Computed values

Calculations on the (110) face of Mg$_3$HfAu$_4$ intermetallic in #123 (4.6 Å thick film) with PBEsol yield an electron work function of 3.95 eV.
With HSE06, we obtain for Rh on the Si site in Bi$_2$O$_9$Si$_3$ in #176 (site fraction 1/6) (remark: doubtful: the cells may differ in a second way, such as a distortion that only some of them made, so their differences needn't come from the stated change) a doped-site bond distance d$_{avg}$, averaged over the 4 nearest neighbours of 1.899 angstrom.
Calculations on Zr on the Sr site in strontium hafnium aluminum oxide Sr$_2$HfAlO$_6$ in #225 (site fraction 1/8) with r2SCAN (remark: doubtful: a label or description may not fit the structure that was computed) yield a doped-site bond distance d$_{avg}$, averaged over the 12 nearest neighbours of 2.653 angstrom.
With rVV10, we obtain for ZrAgPdSn intermetallic in #216 (remark: doubtful: it includes the strain energy of another functional's geometry) a formation energy referenced to the Fm-3m phases of ZrPd$_2$Sn and ZrAg$_2$Sn of -21.08 meV atom⁻¹.
With MACE-MPA-0 (machine-learned potential), we obtain for MnFe$_3$CoNi intermetallic in #99 (remark: without LO-TO splitting) a maximum zone-center phonon frequency (no LO-TO splitting) of 247 1/cm.
With HSE06, we obtain for a neutral O vacancy (next to 2 Al and 1 Sn) in aluminum tin oxide Al$_2$SnO$_5$ in #63 (48-atom supercell) a computed largest spacing between adjacent energy levels near the Fermi level of 4.024 eV and a computed gap between the highest occupied and lowest unoccupied levels of 4.024 eV.
Calculations on Ta$_2$Nb$_5$ intermetallic in #166 with MACE-MPA-0 (machine-learned potential) (remark: without LO-TO splitting) yield a maximum zone-center phonon frequency (no LO-TO splitting) of 209 1/cm.
With MS0, we obtain for CaMgHg$_2$Al$_2$ intermetallic in #12 a density of states within about 0.4 eV of the Fermi energy of 0.354 states/eV per atom.
With r2SCAN, we obtain for Se on the Te site in Pb$_6$S$_5$Te in #10 (site fraction 1/4) a unit-cell parameter a of 7.418 angstrom, a lattice parameter b of 4.283 angstrom, a length of lattice vector c of 10.49 angstrom, a doped-site bond distance d$_{avg}$, averaged over the 6 nearest neighbours of 3.065 angstrom and a relative variation of the volume per atom of -0.725 %.
With LDA, we obtain for the aluminum indium arsenide Al$_2$InAs$_3$ in #36 a hole effective mass (harmonic mean over directions) of 0.211 m_0 and a formation energy referenced to the P63mc phases of InAs and AlAs of -1.774 meV atom⁻¹.
With HSE06, we obtain for a neutral Al vacancy (8-fold site) in Rh$_2$NiAl$_3$ intermetallic in #123 (24-atom supercell) a density of states within about 0.4 eV of the Fermi energy of 0.237 states/eV per atom.
With PBEsol, we obtain for Al on the Tl site in O$_6$SbSr$_2$Tl in #148 (site fraction 1/4) a substitution energy of -5.76 eV.
With PBEsol, we obtain for the ruthenium bismuth oxide RuBiO$_4$ in #14 (remark: without LO-TO splitting) a maximum zone-center phonon frequency (no LO-TO splitting) of 673 1/cm.
With PBEsol, we obtain for the (110) surface of IrRh in Pmmn (6.6 Å film) a density of states within about 0.2 eV of the Fermi energy of 1.397 states/eV per atom.
Calculations on the yttrium palladium arsenide Y$_2$PdAs$_2$ in #186 with vdW-DF-cx yield a density of states within about 0.2 eV of the Fermi energy of 0.221 states/eV per atom.
Calculations on La3Pt2Ge4 in C2/m with MACE-MPA-0 (machine-learned potential) yield a V/N of 23.7 Å^3/atom.
Calculations on the (110) face of BaLa$_3$ intermetallic in #123 (13.1 Å thick film) with PET-OMAD-S (machine-learned potential) yield a γ$_{surf}$ of 0.38 J/m².
Calculations on Sn substituting for Ga (10-fold site) in Sc3Cu2Ga3 in Cmcm (1 in 18) with PBEsol yield a substitution energy of 0.15 eV.
Calculations on a neutral Sr antisite on the Zn site in strontium iridium zinc oxide SrIrZnO$_5$ in #15 (32-atom supercell) with HSEsol yield a total spin magnetic moment of the cell of 12 μ_B and a maximum atom-resolved spin moment of 1.323 μ_B.
With MS-PBEl, we obtain for the hafnium aluminum carbide HfAlC$_2$ in #123 a density of states within about 0.4 eV of the Fermi energy of 0.514 states/eV per atom.
Calculations on the (110) surface of HfS in I41md (8.3 Å film) with HISS yield a computed band gap of 0.30 eV.
With PBEsol+SOC, we obtain for MnAu$_2$Ag intermetallic in #119 a density of states within about 0.2 eV of the Fermi energy of 0.379 states/eV per atom, a maximum atom-resolved spin moment of 4.004 μ_B and a maximum on-site orbital magnetic moment (absolute value) of 0.034 μ_B.
With MS-B86bl, we obtain for the (10-10) surface of TiPdSi in P-62m (14.7 Å film) a density of states within about 0.2 eV of the Fermi energy of 0.740 states/eV per atom.
With rev-vdW-DF2, we obtain for Bi on the Zr site (site 2 of 3) in S$_2$Te$_4$Zr$_3$ in #156 (site fraction 1/12) (remark: doubtful: it includes the strain energy of another functional's geometry) a substitution energy of 3.68 eV.
With r2SCAN, we obtain for a two-dimensional crystal of ordered WSe$_{0.5}$Te$_{1.5}$ in #10 (4-layer slab) a hole effective mass (harmonic mean over directions) of 1.444 m_0.
With PBEsol, we obtain for a neutral Sn antisite on the Se site (next to 3 In and 1 Mg) in magnesium tin indium selenide MgSnIn$_4$Se$_8$ in #160 (28-site supercell, all Δμ = 0 relative to the elemental phases) a formation energy E$_f$ of 2.22 eV.
Calculations on Cd on the Cu site (site 3 of 3) in Cu$_5$S$_7$Si$_2$ in #1 (site fraction 1/10) with PBEsol yield a substitution energy of -0.34 eV.
Calculations on a neutral Ga vacancy (site 3 of 3) in ordered Ga$_{0.5}$Al$_{0.5}$As in #6 (48-atom supercell) with PBEsol yield a computed largest spacing between adjacent energy levels near the Fermi level of 0.986 eV and a computed gap between the highest occupied and lowest unoccupied levels of 0.000 eV.
Calculations on Ni substituting for Pt in Ca2Pt2In in C2/c (25% Ni) with r²SCAN+SOC yield a density of states within about 0.4 eV of the Fermi energy of 0.408 states/eV per atom.
Calculations on Au substituting for Zn (site 2 of 3) in Ca2Pt3PdZn4 in P-4m2 (1 in 16) with PET-OMat-S (machine-learned potential) yield a substitution energy of 0.56 eV.
Calculations on a two-dimensional crystal of indium hafnium selenide In$_2$HfSe$_3$ in #11 (1 layer thick) with LDA yield a computed smallest valence-to-conduction band gap at the same k-point of 0.578 eV.
With r2SCAN, we obtain for YNiAs in Cmcm a ΔE$_f$ of -1.19 eV atom⁻¹.